We ran rev-vdW-DF2//r2SCAN+rVV10 on COS adsorbed on hydroxylated monoclinic ZrO2(-111), with 4.5 bridging OH per nm² (coverage 0.75 per nm², intact) (remark: not checked against measurements; a bond of the surface opens) and found that its adsorption energy (negative if bound) is -0.89 eV.
When N2H4 on Mo(110) with 6.2 preadsorbed O atoms per nm² (simulation cell of 1.12 nm² in the surface plane) is calculated with RPBE//rev-vdW-DF2 (remark: the same calculation in rev-vdW-DF2 missed its lab check on clean surfaces), the adsorption energy E_ads (negative = bound) is -0.68 eV and the adsorption energy relative to that on the clean surface (positive = destabilized) is 0.24 eV.
When EtOH adsorbed on hydroxylated anatase TiO2(001), with 4.7 terminal OH per nm² (undissociated, 0.78 molecules/nm²) is calculated with RPA+rSE@PBEsol//r2SCAN+rVV10 (remark: not checked against measurements; the real surface's reconstruction is left out), the adsorption energy (negative if bound) is -0.89 eV.
When atomic Cl adsorbed on Ir(111), with a quarter layer of O in fcc hollows (2×2) (adsorbate density 0.98 nm^-2) is calculated with r2SCAN+rVV10 (remark: not checked against measurements), the adsorption energy (negative if bound) is -3.07 eV and the adsorption energy E_ads, with ½ E(Cl2) as the adsorbate reference is -1.77 eV.
We ran vdW-DF2 on AlMeCl2 adsorbed on Ru(0001), with a quarter layer of O in hcp hollows (2×2) (undissociated, 0.99 molecules/nm²) (remark: not checked against measurements; counts from the monomer, though the vapour can be largely dimers) and found that its adsorption energy (negative if bound) is -1.85 eV.
When SbMe3 adsorbed on α-cristobalite SiO2(101) with 4.9 single silanols per nm² (undissociated, 0.61 molecules/nm²) is calculated with RPBE-D3//r2SCAN+rVV10 (remark: the same calculation in r2SCAN+rVV10 missed its lab check), the adsorption energy (negative if bound) is -0.45 eV.
We ran RPBE-D3//r2SCAN+rVV10 on SiH2(NHtBu)2 adsorbed on fluorinated monoclinic HfO2(-111), with 18.3 F per nm² (undissociated, 0.76 molecules/nm²) (remark: not checked against measurements; the surface is metastable, as it has a lower form; a bond of the surface opens) and found that its adsorption energy (negative if bound) is -0.93 eV.
When adsorbed COS on a bare α-Al2O3 (0001) surface (undissociated, 0.73 molecules/nm²) is calculated with rev-vdW-DF2//r2SCAN+rVV10 (remark: not checked against measurements), the adsorption energy (negative if bound) is -1.37 eV.
When SiHMe3 adsorbed on Si(100)-(2×1), with one F on each dimer atom (undissociated, 0.85 molecules/nm²) is calculated with r2SCAN+rVV10 (remark: not checked against measurements; at best metastable, as a reacted form is lower in r2SCAN+rVV10), the adsorption energy (negative if bound) is -0.44 eV.
We ran RPBE on H2O on O-precovered Pt(111) (quarter monolayer, fcc hollows, 2×2 periodicity) (undissociated, 0.94 molecules/nm²) (remark: not checked against measurements) and found that its adsorption energy (negative if bound) is -0.09 eV.
We ran rev-vdW-DF2//r2SCAN+rVV10 on HfCl4 adsorption complex on hydroxylated wz-ZnO(10-10) (3.0 terminal OH/nm², 3.0 bridging OH/nm², 3.0 H2O/nm²) (undissociated, 0.75 molecules/nm²) (remark: not checked against measurements; a bond of the surface opens) and found that its adsorption energy (negative if bound) is -1.70 eV.
When HCl* on Si-terminated tetragonal MoSi2(112) precovered with 4.8 Si*/nm² (simulation cell of 1.24 nm² in the surface plane) is calculated with r2SCAN+rVV10//rev-vdW-DF2 (remark: the same calculation in rev-vdW-DF2 missed its lab check on clean surfaces), the adsorption energy E_ads (negative = bound) is -0.36 eV and the adsorption energy relative to that on the clean surface (positive = destabilized) is -0.07 eV.
When H2O on clean Si0.5Ge0.5(100)-p(2×2) with buckled dimers (undissociated, 0.82 molecules/nm²) is calculated with RPA+rSE@PBEsol//r2SCAN+rVV10 (remark: this method missed its lab check; one random arrangement of the alloy), the adsorption energy (negative if bound) is -0.84 eV.
When acetic acid adsorbed on diamond(100)-(2×1), with one H on each dimer atom (undissociated, 0.99 molecules/nm²) is calculated with HSE06-D3//r2SCAN+rVV10 (remark: not checked against measurements), the adsorption energy (negative if bound) is -0.27 eV.
When hexafluorobutadiene adsorbed on hydroxylated bixbyite Y2O3(111), with 3.1 bridging OH per nm² (coverage 0.52 per nm², intact) is calculated with r2SCAN+rVV10 (remark: not checked against measurements; at best metastable, as a reacted form is lower in r2SCAN+rVV10), the adsorption energy (negative if bound) is -2.20 eV.
We ran rev-vdW-DF2 on Ti(CH3)2Cp2 adsorbed on Si-terminated C54-TiSi2(111) (remark: this method missed its lab check) and found that its adsorption energy E_ads (negative = bound) is -0.67 eV and its energy of formation from Ti(s), CH4(g) and H2(g) is 10.78 eV.
We ran RPBE-D3//r2SCAN+rVV10 on NH2 adsorbed on β-Si3N4(0001) with 6.0 F and 6.0 NH per nm² (coverage 0.67 per nm², intact) (remark: not checked against measurements) and found that its adsorption energy (negative if bound) is -0.33 eV.
When SiH2(NHtBu)2 adsorbed on bare Ge(100), with buckled dimers (p(2×2)) (coverage 0.39 per nm², intact) is calculated with r2SCAN+rVV10 (remark: this method missed its lab check), the adsorption energy (negative if bound) is -1.37 eV.
We ran r2SCAN+rVV10 on SiCl4 adsorbate on a clean NiAl(110) substrate (undissociated, 1.08 molecules/nm²) (remark: this method missed its lab check; at best metastable, as a reacted form is lower in r2SCAN+rVV10) and found that its adsorption energy (negative if bound) is -0.37 eV.
We ran rev-vdW-DF2 on NO on the Si-terminated (10-12) surface of TaSi2 (remark: this method missed its lab check; the surface itself rearranges) and found that its adsorption energy E_ads (negative = bound) is -2.94 eV and its ΔEf (vs. NH3(g), H2O(g), H2(g)) is 1.28 eV.
When SiHCl3 adsorbed on Cl-precovered (9.0 nm⁻²) Si-terminated CoSi2(111) (simulation cell of 1.12 nm² in the surface plane) is calculated with rev-vdW-DF2 (remark: this method missed its lab check on clean surfaces; the surface itself rearranges; may include a further rebuilding of the surface), the adsorption energy E_ads (negative = bound) is -0.29 eV and the adsorption energy relative to that on the clean surface (positive = destabilized) is 0.10 eV.